First-principles data

compound & space group & system & method & remark & result \\
\hline
α-Al2O3 & R-3c & Ga on Al's site next to Ge on Al's site, charge 0, spin 1/2, about C3 symmetry, nucleus: Al with 6 O at 1.84 to 1.99 Å, 3.47 Å from the atom with the most spin, mean of 3 alike & r²SCAN on HSE06 geometries & this charge is never the stable one & quadrupole coupling constant CQ(²⁷Al) -3.18 MHz; ∫(ρ↑ − ρ↓) dV over the atom's Voronoi cell 0.002 electrons \\
wurtzite aluminium nitride & P6_3mc, #186 & vacancy-Ge pair (v_N–Ge_Al), charge -1, spin 1/2, about Cs symmetry, nucleus: Al with 4 N at 1.89 to 1.90 Å, 3.27 Å from the atom with the most spin, mean of 2 alike & PBEsol on HSE06 geometries & this charge is never the stable one; the sign means little, as η is near 1 & quadrupole coupling constant CQ(²⁷Al) -1.76 MHz \\